Computed values

## wurtzite gallium nitride, In_{Ga}–Li_{Ga} center, charge 0, spin 1, about C1 symmetry, nucleus: Ga with 4 N at 1.93 to 1.95 Å, 3.32 Å from the atom with the most spin
DD-PBE0 on HSE06 geometries results
remark: the isotropic part lacks core polarization
isotropic ⁶⁹Ga hyperfine coupling a: -46.8 MHz
axial ⁶⁹Ga hyperfine coupling b (A∥ = a + 2b): -0.79 MHz